Calculated properties

formula; symmetry; functional; remark; result
Al4Pt2PbO11; P63mc; r2SCAN; -; calculated Eg^dir 1.46 eV
Mg20SiAs12; Im-3; HSE06; -; "calculated Eg^dir 1.43 eV; theoretical density 3.36 g/cc; E_compound − E_competing phases 149 meV atom⁻¹"
Ag2BaTe2; Pnma; HSE06; -; calculated Eg^dir 1.47 eV
GaAsHCl; P3m1; HSE06; -; "calculated Eg^dir 2.23 eV; calculated electronic band gap Eg with SOC included 2.12 eV"
HfPr2As2F4; P-3m1; HSE06; 4f levels left out; calculated Eg^dir 1.34 eV
lutetium tungstate; Pm; HSE06; -; calculated Eg^dir 5.96 eV
SmLuO4; Cm; HSE06; 4f levels left out; calculated Eg^dir 5.86 eV
Zn2GeSiAs4; I-42m; HSE06+D3; -; "calculated Eg^dir 0.70 eV; calculated electronic band gap Eg with SOC included 0.44 eV; theoretical density 5.18 g/cc; E_compound − E_competing phases 38 meV atom⁻¹"